Calculated properties

## FePtNi2 (P4/mmm), neutral point defect Vac_{Fe}, 32-atom simulation cell, with respect to the elemental phases
MACE-MPA-0 (machine-learned potential) results
formation energy: 1.5 eV

## Ca6RhPt (Amm2), neutral point defect Vac_{Ca} (site 2 of 4), supercell size: 24 atoms
PBEsol results
density of states within about 0.4 eV of the Fermi level: 0.570 states/eV per atom

## PbSnSTe(010) surface (Cm), 4.3 Å thick film
HISS results
remark: doubtful: it includes the strain energy of another functional's geometry
surface energy: 0.1 J/m2

## artroeite (H2PbAlO2F3), neutral point defect F_{i}, supercell size: 36 atoms
r2SCAN results
net spin moment of the cell: 1 μB
largest spin moment on one atom: 0.187 μB

## CoNi2(110) surface (C2/c), 10.6 Å thick film
GAM results
remark: doubtful: it includes the strain energy of another functional's geometry
surface energy: 2.6 J/m2

## TaCoNi2, (100) film, about 7 Å thick, with Fe for the outermost Co
r2SCAN results
density of states within about 0.2 eV of the Fermi level: 0.999 states/eV per atom
spin polarisation near the Fermi level: -22.72 %
largest spin moment on one atom: 2.973 μB

## Be2Zn3Se5 (R3m), neutral point defect Vac_{Se} (site 4 of 5), 40-atom simulation cell, with respect to the elemental phases
MACE-MPA-0 (machine-learned potential) results
formation energy: 4.7 eV

## Hg8N4ICl3 (P-3m1)
SOGGA results
calculated band gap: 0.9 eV

## Na2MoO4 (Fddd), Nb substituting for Mo, 1 in 4
r2SCAN results
net spin moment of the cell: 1 μB
largest spin moment on one atom: 0.229 μB

## SnGeSSe (P21/m), two-dimensional crystal, 1-layer
r2SCAN+rVV10 results
cleavage energy: 0.4 J/m2

## Mn3FeSi4 (R3), Ru substituting for Fe, 1 in 4
PBEsol+DMFT results
largest lasting moment of a d shell in the paramagnet: 0.665 μB
largest instantaneous moment of a d shell: 1.953 μB

## Pb3Sn3S4Se2 (P3m1)
r2SCAN results
lattice constant a: 4.207 Å
lattice constant c: 20.91 Å

## SnGe5 (P21), neutral point defect Ge_{i}, supercell size: 24 atoms, chemical potential limit: Sn-rich
r2SCAN results
formation energy: 2.1 eV

## ZrNbTe4 (C2/m)
r2SCAN+D3(BJ) results
density of states within about 0.4 eV of the Fermi level: 0.531 states/eV per atom

## Zn3S2Se (Cmc21)
MACE-MPA-0 (machine-learned potential) results
formation energy: -0.8 eV/atom

## Au2Cu(001) surface (I4/mmm), 21.9 Å thick film
MACE-MPA-0 (machine-learned potential) results
surface energy: 0.7 J/m2

## AgAl3(100) surface (P4/nmm), 8.6 Å thick film
HISS results
remark: doubtful: it includes the strain energy of another functional's geometry
surface energy: 1.0 J/m2

## Ba2CoSi2O7 (P-421m), point defect Sr_{Ba}, 25% Sr doping
TASK results
net spin moment of the cell: 6.009 μB
largest spin moment on one atom: 2.708 μB

## Ca4PdIn(001) surface (C2/c), 5.6 Å thick film
SOGGA results
remark: doubtful: it includes the strain energy of another functional's geometry
surface energy: 0.7 J/m2

## PdGa3Sn(010) surface (P21/m), 3.9 Å thick film
r2SCAN results
work function: 4.3 eV

## EuCrO3, (001) film, about 8 Å thick
HSE06 results
remark: not the ground state; doubtful
electron affinity: 4.7 eV

## Zr2CuGe4 (Cmcm)
r2SCAN results
density of states within about 0.4 eV of the Fermi level: 0.282 states/eV per atom

## FeCo4Ni8(100) surface (C2/m), 3.9 Å thick film
PBEsol+DMFT results
largest lasting moment of a d shell in the paramagnet: 2.455 μB
largest instantaneous moment of a d shell: 2.704 μB

## ZrS2 (R-3m), sheet, 4 layers
HISS results
calculated band gap: 2.2 eV
experimental value: bulk ZrS2 (phase not stated): band gap = 1.68 eV (indirect)